Simulation summary

| Formula | Symmetry | System | Method | Remark | Result |
|---|---|---|---|---|---|
| MgO | Fm-3m | Tc on Mg's site, net spin 2 μB at charge +1 and 1 μB at charge 0 | r2SCAN meta-GGA | such values missed their lab check | Franck–Condon shift d_FC in charge state +1, from the geometry of charge state 0 1.14 eV; S_HR in charge state +1, from the geometry of charge state 0 14; effective vibrational energy ħΩ of the charge +1 state along the +1/0 configuration coordinate 76 meV; Franck–Condon shift d_FC in charge state 0, from the geometry of charge state +1 1.17 eV; S_HR in charge state 0, from the geometry of charge state +1 15; effective vibrational energy ħΩ of the charge 0 state along the +1/0 configuration coordinate 75 meV |
| monoclinic ZrO2 | P21/c | interstitial N, net spin 1 μB at charge +4 and 0 μB at charge +3, in a metastable form at charge +4 | HISS | one charge is never the lowest (negative U); from an extrapolated curve; such values missed their lab check | Franck–Condon shift d_FC in charge state +4, from the geometry of charge state +3 1.34 eV; S_HR in charge state +4, from the geometry of charge state +3 34 |
| GaAs (gallium arsenide) | - | iridium substitutional on gallium, net spin 2 μB at charge 0 and 3 μB at charge -1 | HSE06 hybrid DFT | the spin is unsure; such values missed their lab check | Franck–Condon shift d_FC in charge state 0, from the geometry of charge state -1 0.14 eV; S_HR in charge state 0, from the geometry of charge state -1 10; effective vibrational energy ħΩ of the charge 0 state along the 0/-1 configuration coordinate 13 meV; Franck–Condon shift d_FC in charge state -1, from the geometry of charge state 0 0.15 eV; S_HR in charge state -1, from the geometry of charge state 0 10; effective vibrational energy ħΩ of the charge -1 state along the 0/-1 configuration coordinate 14 meV |
| Si (silicon) | - | oxygen–zinc defect pair (O(i)–Zn(Si)), net spin 1 μB at charge -1 and 0 μB at charge -2 | HSE06 hybrid DFT | the pair isn't bound at some charges; such values missed their lab check | Franck–Condon shift d_FC in charge state -1, from the geometry of charge state -2 0.34 eV; Franck–Condon shift d_FC in charge state -2, from the geometry of charge state -1 0.31 eV |
| diamond-cubic Ge | Fd-3m | Tc on Ge's site, net spin 1 μB at charge 0 and 0 μB at charge -1 | DD-r2SCAN | such values missed their lab check | Franck–Condon shift d_FC in charge state 0, from the geometry of charge state -1 0.05 eV; S_HR in charge state 0, from the geometry of charge state -1 2.7; effective vibrational energy ħΩ of the charge 0 state along the 0/-1 configuration coordinate 21 meV; Franck–Condon shift d_FC in charge state -1, from the geometry of charge state 0 0.06 eV; S_HR in charge state -1, from the geometry of charge state 0 2.6; effective vibrational energy ħΩ of the charge -1 state along the 0/-1 configuration coordinate 21 meV |
| ordered Hf0.5Zr0.5O2 | Pc | lanthanum substitutional on hafnium, net spin 2 μB at charge +1 and 1 μB at charge 0 | DD-r2SCAN | the same atoms are lower as another defect; from an extrapolated curve; such values missed their lab check | Franck–Condon shift d_FC in charge state +1, from the geometry of charge state 0 1.16 eV; S_HR in charge state +1, from the geometry of charge state 0 36 |
| 4H-silicon carbide | P63mc | hydrogen–germanium defect pair (H(i)–Ge(Si)), on the quasi-cubic site of Si, net spin 0 μB at charge +1 and 1 μB at charge 0, in a metastable form at charge +1 | HSE06 hybrid DFT | one charge is never the lowest (negative U); such values missed their lab check | Franck–Condon shift d_FC in charge state +1, from the geometry of charge state 0 2.61 eV |
| baddeleyite-type hafnia | - | titanium–magnesium defect pair (Ti(Hf)–Mg(Hf)), net spin 0 μB at charge 0 and 1 μB at charge -1, in a metastable form at charge -1 | r2SCAN meta-GGA | one charge is never the lowest (negative U); such values missed their lab check | Franck–Condon shift d_FC in charge state -1, from the geometry of charge state 0 3.15 eV |
| tetragonal rutile tin dioxide | - | cadmium substitutional on tin, net spin 2 μB at charge 0 and 1 μB at charge -1 | HSE06 hybrid DFT | such values missed their lab check | Franck–Condon shift d_FC in charge state 0, from the geometry of charge state -1 0.58 eV; S_HR in charge state 0, from the geometry of charge state -1 11; effective vibrational energy ħΩ of the charge 0 state along the 0/-1 configuration coordinate 38 meV; Franck–Condon shift d_FC in charge state -1, from the geometry of charge state 0 0.61 eV; S_HR in charge state -1, from the geometry of charge state 0 11; effective vibrational energy ħΩ of the charge -1 state along the 0/-1 configuration coordinate 41 meV |
| beta-Si3N4 | P63/m | Mg on Si's site next to Si on N's site, on the N site with 3 Si neighbours at a mean 1.74 Å, net spin 0 μB at charge +3 and 1 μB at charge +2 | DD-r2SCAN | it has rearranged away from the named sites; such values missed their lab check | Franck–Condon shift d_FC in charge state +3, from the geometry of charge state +2 1.04 eV; Franck–Condon shift d_FC in charge state +2, from the geometry of charge state +3 1.16 eV |
| hafnon (hafnium silicate) | - | boron substitutional on silicon, net spin 1 μB at charge 0 and 0 μB at charge -1 | r2SCAN meta-GGA | from an extrapolated curve; such values missed their lab check | Franck–Condon shift d_FC in charge state 0, from the geometry of charge state -1 0.61 eV; S_HR in charge state 0, from the geometry of charge state -1 15 |
| α-aluminum oxide | R-3c | bismuth substitutional on aluminum, net spin 0 μB at charge 0 and 1 μB at charge -1 | r2SCAN meta-GGA | from an extrapolated curve; such values missed their lab check | Franck–Condon shift d_FC in charge state -1, from the geometry of charge state 0 1.50 eV; S_HR in charge state -1, from the geometry of charge state 0 45 |
| rutile (titanium dioxide) | - | gold substitutional on titanium, net spin 1 μB at charge 0 and 0 μB at charge -1, in a metastable form at charge 0 and -1 | r2SCAN meta-GGA | one charge is never the lowest (negative U); depends on the cell's size; a lower state was found; such values missed their lab check | Franck–Condon shift d_FC in charge state 0, from the geometry of charge state -1 0.72 eV; S_HR in charge state 0, from the geometry of charge state -1 11; effective vibrational energy ħΩ of the charge 0 state along the 0/-1 configuration coordinate 58 meV; Franck–Condon shift d_FC in charge state -1, from the geometry of charge state 0 0.66 eV; S_HR in charge state -1, from the geometry of charge state 0 9.7; effective vibrational energy ħΩ of the charge -1 state along the 0/-1 configuration coordinate 57 meV |
| cubic Y2O3 | Ia-3 | Cl on O's site, net spin 0 μB at charge +1 and 1 μB at charge 0 | HSE06 hybrid DFT | from an extrapolated curve; such values missed their lab check | Franck–Condon shift d_FC in charge state 0, from the geometry of charge state +1 1.19 eV; S_HR in charge state 0, from the geometry of charge state +1 31 |
| α-quartz silica | P3221 | vacancy–zirconium defect pair (V(Si)–Zr(Si)), net spin 1 μB at charge -1 and 0 μB at charge -2 | HSE06 hybrid DFT | the same atoms are lower as another defect; it has rearranged away from the named sites; such values missed their lab check | Franck–Condon shift d_FC in charge state -1, from the geometry of charge state -2 1.64 eV; S_HR in charge state -1, from the geometry of charge state -2 44; effective vibrational energy ħΩ of the charge -1 state along the -1/-2 configuration coordinate 32 meV; Franck–Condon shift d_FC in charge state -2, from the geometry of charge state -1 1.76 eV; S_HR in charge state -2, from the geometry of charge state -1 42; effective vibrational energy ħΩ of the charge -2 state along the -1/-2 configuration coordinate 36 meV |
| zinc blende Si0.5Ge0.5 | F-43m | oxygen–hydrogen defect pair (O(i)–H(i)), an ordered alloy, net spin 1 μB at charge 0 and 0 μB at charge -1 | HISS | one charge is never the lowest (negative U); such values missed their lab check | Franck–Condon shift d_FC in charge state 0, from the geometry of charge state -1 0.47 eV; S_HR in charge state 0, from the geometry of charge state -1 27; effective vibrational energy ħΩ of the charge 0 state along the 0/-1 configuration coordinate 17 meV; Franck–Condon shift d_FC in charge state -1, from the geometry of charge state 0 0.52 eV; S_HR in charge state -1, from the geometry of charge state 0 22; effective vibrational energy ħΩ of the charge -1 state along the 0/-1 configuration coordinate 24 meV |
| wurtzite ZnO | P63mc | Cu on Zn's site next to a vacancy of O, net spin 0 μB at charge +1 and 1 μB at charge 0 | HSE06 hybrid DFT | a lower electronic state was found; one charge is never the lowest (negative U); such values missed their lab check | Franck–Condon shift d_FC in charge state +1, from the geometry of charge state 0 2.26 eV |
| A-type lanthana | - | silicon substitutional on lanthanum, net spin 0 μB at charge +1 and 1 μB at charge 0 | HISS | one charge is never the lowest (negative U); depends on the cell's size; from an extrapolated curve; such values missed their lab check | Franck–Condon shift d_FC in charge state 0, from the geometry of charge state +1 0.95 eV; S_HR in charge state 0, from the geometry of charge state +1 30 |
| argutite (germania) | - | mercury substitutional on germanium, net spin 0 μB at charge +2 and 1 μB at charge +1 | r2SCAN meta-GGA | a lower electronic state was found; one charge would lose its carrier to a band; such values missed their lab check | Franck–Condon shift d_FC in charge state +2, from the geometry of charge state +1 0.47 eV; S_HR in charge state +2, from the geometry of charge state +1 6.4; effective vibrational energy ħΩ of the charge +2 state along the +2/+1 configuration coordinate 52 meV; Franck–Condon shift d_FC in charge state +1, from the geometry of charge state +2 0.66 eV; S_HR in charge state +1, from the geometry of charge state +2 9.3; effective vibrational energy ħΩ of the charge +1 state along the +2/+1 configuration coordinate 59 meV |
| AlN (aluminum nitride) | - | rhenium substitutional on aluminum, net spin 4 μB at charge 0 and 5 μB at charge -1, in a metastable form at charge 0 | DD-r2SCAN | such values missed their lab check | Franck–Condon shift d_FC in charge state 0, from the geometry of charge state -1 0.95 eV; S_HR in charge state 0, from the geometry of charge state -1 35; effective vibrational energy ħΩ of the charge 0 state along the 0/-1 configuration coordinate 23 meV; Franck–Condon shift d_FC in charge state -1, from the geometry of charge state 0 0.98 eV; S_HR in charge state -1, from the geometry of charge state 0 34; effective vibrational energy ħΩ of the charge -1 state along the 0/-1 configuration coordinate 24 meV |
| zinc-blende GaP | F-43m | Ir on Ga's site, net spin 0 μB at charge +2 and 1 μB at charge +1 | r2SCAN meta-GGA | such values missed their lab check | Franck–Condon shift d_FC in charge state +2, from the geometry of charge state +1 0.15 eV; S_HR in charge state +2, from the geometry of charge state +1 8.0; effective vibrational energy ħΩ of the charge +2 state along the +2/+1 configuration coordinate 17 meV; Franck–Condon shift d_FC in charge state +1, from the geometry of charge state +2 0.16 eV; S_HR in charge state +1, from the geometry of charge state +2 8.3; effective vibrational energy ħΩ of the charge +1 state along the +2/+1 configuration coordinate 18 meV |
| InGaZnO4 (IGZO) | P2/m | vacancy–magnesium defect pair (V(In)–Mg(Zn)), with its cations ordered, on the In site with 6 O neighbours at a mean 2.19 Å, net spin 1 μB at charge 0 and 2 μB at charge -1, in a metastable form at charge 0 | DD-r2SCAN | the same atoms are lower as another defect; may be a broken-symmetry spin state; the pair isn't bound at some charges; from an extrapolated curve; such values missed their lab check | Franck–Condon shift d_FC in charge state 0, from the geometry of charge state -1 0.79 eV; S_HR in charge state 0, from the geometry of charge state -1 30 |
| α-beryllium oxide | - | vacancy on the oxygen sublattice, net spin 0 μB at charge -2 and 1 μB at charge -3 | HSE06 hybrid DFT | a lower electronic state was found; one charge is never the lowest (negative U); such values missed their lab check | Franck–Condon shift d_FC in charge state -2, from the geometry of charge state -3 2.22 eV; Franck–Condon shift d_FC in charge state -3, from the geometry of charge state -2 1.38 eV |
| GaSb (gallium antimonide) | - | oxygen substitutional on antimony, net spin 1 μB at charge 0 and 0 μB at charge -1, in a metastable form at charge -1 | DD-r2SCAN | one charge is never the lowest (negative U); such values missed their lab check | Franck–Condon shift d_FC in charge state 0, from the geometry of charge state -1 0.30 eV; S_HR in charge state 0, from the geometry of charge state -1 29; effective vibrational energy ħΩ of the charge 0 state along the 0/-1 configuration coordinate 10 meV; Franck–Condon shift d_FC in charge state -1, from the geometry of charge state 0 0.21 eV; S_HR in charge state -1, from the geometry of charge state 0 20; effective vibrational energy ħΩ of the charge -1 state along the 0/-1 configuration coordinate 11 meV |